First-principles data

## Ni4Zr3Ge4 [#71], +1.5% shear strain between [100] and [010]
r2SCAN results
mean nearest-neighbor separation: 2.495 angstrom
shortest Ni nearest-neighbour distance: 2.383 angstrom
distance from Ni to its farthest first-shell neighbor: 2.864 angstrom

## Ti2MoS6, sheet, on the lattice of W2MoS6
r2SCAN results
mean nearest-neighbor separation: 2.385 angstrom
separation of the outermost nuclei along the surface normal: 3.083 angstrom
⟨dNN⟩ (Ti site, 6-fold coordination): 2.410 angstrom

## GaCrInF6 [#5]
HSE06 results
remark: doubtful: two programs disagree under PBEsol
mean nearest-neighbor separation: 1.994 angstrom

## ZnNb5 [#123], on the lattice of Zr5Zn
PBEsol results
mean nearest-neighbor separation: 2.945 angstrom
⟨dNN⟩ (Nb site, 12-fold coordination): 3.056 angstrom

## CrZr2Hf3N6 [#10], +2% uniaxial strain along [100], other dimensions held
PBEsol results
mean nearest-neighbor separation: 2.200 angstrom
shortest N nearest-neighbour distance: 2.146 angstrom
distance from N to its farthest first-shell neighbor: 2.341 angstrom

## wurtzite ZnS [P63mc], +3.6% shear strain between [1-100] and [11-20]
HSE06 results
mean nearest-neighbor separation: 2.342 angstrom
shortest Zn nearest-neighbour distance: 2.342 angstrom
distance from Zn to its farthest first-shell neighbor: 2.357 angstrom

## Pd3CuIr4 [#42], on the lattice of Ir4CuNi3
r2SCAN results
mean nearest-neighbor separation: 2.582 angstrom
⟨dNN⟩ (Pd site, 12-fold coordination): 2.623 angstrom

## C4H4N8O2 [P21/c], +2.4% uniaxial strain along [001], other dimensions held
HSE06+D3 results
mean nearest-neighbor separation: 1.167 angstrom
shortest N nearest-neighbour distance: 1.020 angstrom
distance from N to its farthest first-shell neighbor: 1.408 angstrom

## Ti2NbCo6Ni3 [R3m], +1% biaxial strain in the (11-20) plane, other dimensions held
r2SCAN results
mean nearest-neighbor separation: 2.454 angstrom
shortest Ti nearest-neighbour distance: 2.495 angstrom
distance from Ti to its farthest first-shell neighbor: 2.632 angstrom

## Pb3Te2Br2 [C2/m], +1.5% biaxial strain in the (001) plane, other dimensions held
r2SCAN results
mean nearest-neighbor separation: 3.083 angstrom
shortest Pb nearest-neighbour distance: 3.058 angstrom
distance from Pb to its farthest first-shell neighbor: 3.365 angstrom

## Fe3CrV8 [#12], on the lattice of V8CrW3
PBEsol results
mean nearest-neighbor separation: 2.514 angstrom
⟨dNN⟩ (Fe site, 8-fold coordination): 2.576 angstrom

## ScNi2 [Fd-3m], +2% uniaxial strain along [001], other dimensions held
r2SCAN results
mean nearest-neighbor separation: 2.562 angstrom
shortest Sc nearest-neighbour distance: 2.844 angstrom
distance from Sc to its farthest first-shell neighbor: 2.985 angstrom

## In2Au3Pd3 [#47], -1.5% uniaxial strain along [001], other dimensions held
r2SCAN results
mean nearest-neighbor separation: 2.831 angstrom
shortest Pd nearest-neighbour distance: 2.806 angstrom
distance from Pd to its farthest first-shell neighbor: 2.921 angstrom

## Al5Rh4Ti [#123], -2.25% biaxial strain in the (001) plane, other dimensions held
r2SCAN results
mean nearest-neighbor separation: 2.557 angstrom
shortest Al nearest-neighbour distance: 2.526 angstrom
distance from Al to its farthest first-shell neighbor: 3.007 angstrom

## MoCu2Cl6 [#148], +1.5% biaxial strain in the (0001) plane, other dimensions held
r²SCAN+D3(BJ) results
mean nearest-neighbor separation: 2.240 angstrom
shortest Cl nearest-neighbour distance: 2.218 angstrom
distance from Cl to its farthest first-shell neighbor: 2.415 angstrom

## SnGeSSe3 [P3m1], +2.4% biaxial strain in the (0001) plane, other dimensions held
HSE06+D3 results
mean nearest-neighbor separation: 2.607 angstrom
shortest S nearest-neighbour distance: 2.514 angstrom
distance from S to its farthest first-shell neighbor: 2.590 angstrom

## InFe3 [#223], on the lattice of Fe3Cd
r2SCAN results
mean nearest-neighbor separation: 2.485 angstrom
⟨dNN⟩ (In site, 12-fold coordination): 2.699 angstrom

## Ge2Sn3S2Se8 [#156], on the lattice of Zr2Sn3S2Se8
r²SCAN+D3(BJ) results
mean nearest-neighbor separation: 2.645 angstrom
⟨dNN⟩ (Ge site, 6-fold coordination): 2.597 angstrom

## BaO6 [#15], +1.2% shear strain between [001] and [010]
r2SCAN results
mean nearest-neighbor separation: 1.519 angstrom
shortest Ba nearest-neighbour distance: 2.758 angstrom
distance from Ba to its farthest first-shell neighbor: 2.957 angstrom

## Au2ClF3 [#5], +3.6% shear strain between [001] and [010]
r²SCAN+D3(BJ) results
mean nearest-neighbor separation: 2.100 angstrom
shortest F nearest-neighbour distance: 2.007 angstrom
distance from F to its farthest first-shell neighbor: 2.222 angstrom

## Au7Ni2 [P-31m], -1.5% uniaxial strain along [1-100], other dimensions held
r2SCAN results
mean nearest-neighbor separation: 2.716 angstrom
shortest Ni nearest-neighbour distance: 2.707 angstrom
distance from Ni to its farthest first-shell neighbor: 2.859 angstrom

## Mo2Y5O12 [#12], +3% uniaxial strain along [100], other dimensions held
r2SCAN results
mean nearest-neighbor separation: 2.122 angstrom
shortest Mo nearest-neighbour distance: 1.935 angstrom
distance from Mo to its farthest first-shell neighbor: 2.119 angstrom

## LaAg3Sb2 [P-3m1], +2.25% shear strain between [1-100] and [11-20]
r2SCAN results
mean nearest-neighbor separation: 2.896 angstrom
shortest La nearest-neighbour distance: 3.239 angstrom
distance from La to its farthest first-shell neighbor: 3.286 angstrom

## Ge3Se2S [#38], +1.6% biaxial strain in the (001) plane, other dimensions held
r²SCAN+rVV10 results
mean nearest-neighbor separation: 2.509 angstrom
shortest Se nearest-neighbour distance: 2.518 angstrom
distance from Se to its farthest first-shell neighbor: 2.768 angstrom